DFT results

PBEsol gives O at the Σ7 (21-30)[0001] symmetric tilt grain boundary in hcp Ru (one solute atom per 0.61 nm²) (remark: the same calculation in r2SCAN missed its lab check) a segregation energy from an interstitial site in bulk Ru (negative if bound) (most stable site) of -2.14 eV.